Calculated properties

Calculations on Y3Te4 (Cmmm) with the Boltzmann equation for a metal (r2SCAN, scaled by Ziman's formula, with PBEsol's spin-orbit correction) yield a r2SCAN Ziman electron-phonon resistivity at 77 K, SOC-corrected where applicable of 6.13 uOhm cm.
With the Boltzmann equation for a metal (r2SCAN, scaled by Ziman's formula, with PBEsol's spin-orbit correction), we obtain for PdGeTe4 (P2/m) a r2SCAN Ziman electron-phonon resistivity at 77 K, SOC-corrected where applicable of 6.68 uOhm cm.
With the Boltzmann equation for a metal (r2SCAN, scaled by Ziman's formula, with PBEsol's spin-orbit correction), we obtain for SnTi3C2 MAX phase (P6_3/mmc) a r2SCAN Ziman electron-phonon resistivity at 77 K, SOC-corrected where applicable of 1.32 uOhm cm.
With the Boltzmann equation for a metal (r2SCAN, scaled by Ziman's formula, with PBEsol's spin-orbit correction), we obtain for TaTi4C4 (C2/m) (spin-orbit: if heavy) a r2SCAN Ziman electron-phonon resistivity at 77 K, SOC-corrected where applicable of 1.25 uOhm cm.
With the Boltzmann equation for a metal (r2SCAN, scaled by Ziman's formula, with PBEsol's spin-orbit correction), we obtain for Sc10Ge3Sb3 (P-62m) a r2SCAN Ziman electron-phonon resistivity at 77 K, SOC-corrected where applicable of 10.43 uOhm cm.
Calculations on Re2W3Ta2 (I4/mmm) (spin-orbit: if heavy) with the Boltzmann equation for a metal (r2SCAN, scaled by Ziman's formula, with PBEsol's spin-orbit correction) yield a r2SCAN Ziman electron-phonon resistivity at 77 K, SOC-corrected where applicable of 3.81 uOhm cm.
Calculations on ordered Hf0.5Zr2.5Si2 (P4/m) with the Boltzmann equation for a metal (r2SCAN, scaled by Ziman's formula, with PBEsol's spin-orbit correction) yield a r2SCAN Ziman electron-phonon resistivity at 77 K, SOC-corrected where applicable of 4.94 uOhm cm.
With the Boltzmann equation for a metal (r2SCAN, scaled by Ziman's formula, with PBEsol's spin-orbit correction), we obtain for AgPtPd2 (Pmmm) (spin-orbit: if heavy) a r2SCAN Ziman electron-phonon resistivity at 77 K, SOC-corrected where applicable of 4.18 uOhm cm.